CoGa3 (P42/mnm); DFT (r2SCAN); interband contribution to ε2 at 3 eV: 24; interband contribution to ε2 at 5 eV: 12
cubic PdNi2 (#227); DFT (r2SCAN); interband contribution to ε2 at 3 eV: 11; interband contribution to ε2 at 5 eV: 4.3
Sr2Ni2Ag (Immm); DFT (r2SCAN); interband contribution to ε2 at 3 eV: 9.5; interband contribution to ε2 at 5 eV: 2.4
cubic AuMgSb (#216); DFT (r2SCAN); interband contribution to ε2 at 0.5 eV: 16; interband contribution to ε2 at 0.75 eV: 15; interband contribution to ε2 at 1 eV: 13; interband contribution to ε2 at 1.25 eV: 12; interband contribution to ε2 at 1.5 eV: 13; interband contribution to ε2 at 2 eV: 12